DFT results

We ran hybrid DFT (HSE06) on the (01-12) surface of Rb2Pb(SeO4)2 (R-3m) (ending in O over Rb, from the bulk band edges) and found that its CBM depth below vacuum is 1.9 eV.
When the (001) surface of ZrCu (Cm) (ending in 2 Zr over 2 Cu) is calculated with DFT (r2SCAN), the electron work function is 3.5 eV.
When the hafnium vacancy in Sr2Hf3O8 (C2/m, no. 12) (Wyckoff position 4h (0, 0.26, 0.5)) is calculated with hybrid DFT (HSE06), the acceptor ionization energy (-1/0) is 1.63 eV, the transition level ε(-1/0) measured down from the CBM is 4.32 eV, the transition level ε(-2/-1) measured from the VBM is 2.23 eV, the transition level ε(-2/-1) measured down from the CBM is 3.72 eV, the transition level ε(-4/-2) measured from the VBM is 2.50 eV and the transition level ε(-4/-2) measured down from the CBM is 3.45 eV.
We ran DFT (r2SCAN) on the random-alloy phase of ZrCo0.25Rh0.75P (Pnma, no. 62) and found that its volume per atom is 15 Å³ per atom.
When S on N's site next to S on N's site in wurtzite AlN (P63mc) is calculated with hybrid DFT (HSE06), the transition level ε(+1/+2) measured from the VBM is 4.78 eV, the transition level ε(+1/+2) measured down from the CBM is 0.82 eV, the transition level ε(0/+1) measured from the VBM is 5.08 eV, the donor ionization energy (0/+1) is 0.51 eV, the acceptor ionization energy (-1/0) is 5.57 eV and the transition level ε(-1/0) measured down from the CBM is 0.03 eV.
When a neutral Nb vacancy in NbGe2 (P6222) (Nb-rich) is calculated with DFT (r2SCAN), the unrelaxed defect formation energy is 3.15 eV and the total moment difference (final − initial) is 0.0 Bohr magnetons.
When the (112) face of La2MgPd4Al3 (P-4m2, no. 115) (terminated by Al over Pd) is calculated with DFT (r2SCAN), the isotropic surface stress f (tensile positive) is 1.0 N/m.
We ran DFT (r2SCAN) on the (001) face of SrGa2O4 (strontium gallate) (P21/c, no. 14) (terminated by 3 O over O, from the bulk band edges) and found that its ionization energy is 6.7 eV.
We ran r²SCAN+rVV10 with HSE06 band edges on Al on Mg's site in Mg3TeSe2 (Cc) (site 4a at 0.03 0.41 0.02) (remark: further charges may be stable) and found that its unpaired electron number in the q = +1 state is 0.00 and its unpaired electron number in the q = 0 state is 1.
We ran DFT (r2SCAN) on the (10-1) face of layered perovskite lanthanum dititanate (P21, no. 4) (terminated by O over O, from the bulk band edges) and found that its CBM depth below vacuum is 2.8 eV.
When the tellurium vacancy in SbAsTeSe2 (R3m, no. 160) is calculated with hybrid DFT (HSE06) (remark: further charges may be stable), the transition level ε(+1/+2) measured from the VBM is 0.48 eV, the transition level ε(+1/+2) measured down from the CBM is 0.00 eV, the transition level ε(0/+1) measured from the VBM is 0.48 eV and the donor ionization energy (0/+1) is 0.00 eV.
We ran hybrid DFT (HSE06) on a substitutional lithium impurity at the strontium site in monoclinic double perovskite Sr2InNbO6 and found that its transition level ε(-1/+1) measured from the VBM is 0.98 eV and its transition level ε(-1/+1) measured down from the CBM is 4.29 eV.
When the (110) surface of MgZnSi2As4 (I-4) (ending in As over ZnSi, from the bulk band edges) is calculated with DFT (r2SCAN), the ionization energy is 5.5 eV.
When the (100) face of β-silver metavanadate (Cm, no. 8) (terminated by half a plane of Ag over O, from the bulk band edges) is calculated with hybrid DFT (HSE06), the CBM depth below vacuum is 4.6 eV.
When the random-alloy phase of Sn0.244Ge0.756Te (Fm-3m, no. 225) is calculated with r²SCAN+rVV10 (remark: The cell didn't keep the structure that is given, since the atoms of one kind of site moved 0.16 Å together, so its values are those of a distorted form), the E_form is -0.1 eV per atom.
When the (001) face of Ag2FeF6 (C2/m, no. 12) (terminated by half a plane of Ag over 3 F) is calculated with DFT (r2SCAN), the surface energy σ is 0.5 J/m^2.
When the (01-18) face of Rb2SrCr2O8 (R-3m, no. 166) (terminated by 2 O over RbO) is calculated with DFT (r2SCAN), the unoccupied surface-state position below the conduction band edge is 0.19 eV and the isotropic surface stress f (tensile positive) is 0.1 N/m.
We ran r²SCAN with HSE06 band edges on the fluorine interstitial in B-tantalum pentoxide and found that its ZPL energy for electron capture by the 0 charge state is 3.18 eV, its lattice relaxation energy for electron capture by the 0 charge state is 1.40 eV, its PL peak position for radiative electron capture by the 0 charge state is 1.78 eV and its emission FWHM at 300 K for electron capture in charge state 0 is 0.74 eV.
We ran hybrid DFT (HSE06) on the (001) face of Sb2S3 (antimony trisulfide) (P-1, no. 2) (terminated by S over S and Sb, from the bulk band edges) and found that its ionization energy is 5.9 eV.
When In on Hf's site next to interstitial Li in monoclinic HfO2 (P21/c) is calculated with DFT (r2SCAN) (remark: some electrons of In_Hf–Li_i(-2) may be the host's own), the transition level ε(-2/0) measured from the VBM is 4.74 eV.
We ran DFT (r2SCAN) on a dilute substitutional boron impurity at the germanium site in ordered Sn0.75Ge0.25 (P-4m2, no. 115) and found that its enthalpy of solution at saturation is 1.50 eV and its volume change ΔV is -29.4 Å³ per solute atom.
We ran r²SCAN+rVV10 with HSE06 band edges on a substitutional iodine impurity at the selenium site in LaSe2 (lanthanum diselenide) (P21/c, no. 14) (4e position (0.5, 0.68, 0.38), grown under conditions most conducive to this defect) (remark: further charges may be stable) and found that its formation energy in the +1 charge state with the Fermi level at the valence band maximum is 1.12 eV and its formation energy in the 0 charge state with the Fermi level at the valence band maximum is 1.78 eV.
When the (110) surface of AgInSeS (I212121) (ending in AgInSe2 over S, from the bulk band edges) is calculated with hybrid DFT (HSE06), the CBM depth below vacuum is 4.9 eV.
We ran DFT (r2SCAN) on a substitutional carbon impurity at the gallium site next to a substitutional sulfur impurity at the nitrogen site in wurtzite gallium nitride and found that its transition level ε(+1/+2) measured from the VBM is 1.85 eV.